DFT results

Crystal  System  Method  Remark  Result
a-Al2O3 (7.2 OH/nm²)  reaction CH3S* + H2 → MeSH + H* at a full inhibitor layer of methanethiol (bound by MeSH + OH* → CH3S* + H2O; 4.5 per nm²), cell footprint 1.11 nm², gas pressure set to 10 Pa  transition-state theory on rev-vdW-DF2//r²SCAN+rVV10  r2SCAN+rVV10 missed its lab check on layers' densities and losses; one patch of a glass that a learned potential made; the slab has a lower form  Arrhenius activation energy of the reaction from the adsorbed state (250 °C) 1.50 eV; log10 of the rate constant of the reaction from the adsorbed state in s⁻¹ (250 °C) -4.0; log10 of the reverse rate constant in s⁻¹ (250 °C) 3.8; Arrhenius activation energy of desorption of the gaseous product (250 °C) 0.51 eV; log10 of the rate constant of desorption of the gaseous product in s⁻¹ (250 °C) 10.9; log10 of the reaction probability per collision (250 °C) -16.8
clean W(110)  reaction Hf(MeCp)2Me(OMe) → Hf(MeCp)2(OMe)* + Me* (Hf(MeCp)2Me(OMe) = methoxo(methyl)bis(methylcyclopentadienyl)hafnium) at a full inhibitor layer of trimethoxy(propyl)silane (bound by Si(nPr)(OMe)3 → SiC5H13O2* + CH2O* + ½ H2; 2.0 per nm²), less one molecule per cell,, cell footprint 1.48 nm², gas pressure set to 10 Pa  transition-state theory on rev-vdW-DF2//r²SCAN+rVV10  not checked against measurements; from a constrained structure, not a true saddle; the reference layer relaxed to a lower form; with estimated vibrations  Arrhenius activation energy of the reaction from the adsorbed state (250 °C) 0.61 eV; log10 of the rate constant of the reaction from the adsorbed state in s⁻¹ (250 °C) 7.2; log10 of the forward rate per site in s⁻¹, ignoring the reverse reaction (250 °C) 4.1
dried amorphous SiO2 with 1.4 × 10¹⁴ free OH/cm² and strained, exposed surface Si  reaction SiH3Me → SiH2Me* + H* (opening one of the surface's Si-O bonds; SiH3Me = methylsilane), cell footprint 1.45 nm², gas pressure set to 10 Pa  transition-state theory on rev-vdW-DF2//r²SCAN+rVV10  this method missed its lab check on sticking probabilities; one patch of a glass that a learned potential made; the slab has a lower form  Arrhenius activation energy of the reaction from the adsorbed state (250 °C) 0.30 eV; log10 of the rate constant of the reaction from the adsorbed state in s⁻¹ (250 °C) 7.9; log10 of the reverse rate constant in s⁻¹ (250 °C) -1.6; log10 of the forward rate per site in s⁻¹, ignoring the reverse reaction (250 °C) -0.1
NH2/NH-terminated amorphous Si3N4 (4.3 NH2/nm², 4.3 NH/nm²)  reaction NH2* + Hacac → acac* + NH3 (Hacac = acetylacetone (enol)), cell footprint 1.16 nm², gas pressure set to 10 Pa  transition-state theory on rev-vdW-DF2//r²SCAN+rVV10  this method missed its lab check on sticking probabilities; a higher saddle may lie on the way; an upper limit; its edge-sharing tetrahedra may be unusually reactive; one patch of a glass that a learned potential made; the slab has a lower form  Arrhenius activation energy of the reaction from the adsorbed state (250 °C) 0.84 eV; log10 of the rate constant of the reaction from the adsorbed state in s⁻¹ (250 °C) 3.5; log10 of the reaction probability per collision (250 °C) -8.5